(100) ScF3 at the fivefold site, ligand transfer F* + CCl4 → Cl* + CFCl3, which hands Cl to a top Sc atom (originally bonded to 5 F), 1.62 nm² cell by r²SCAN+rVV10 → product-state length of the new Cl-Sc bond 2.66 Å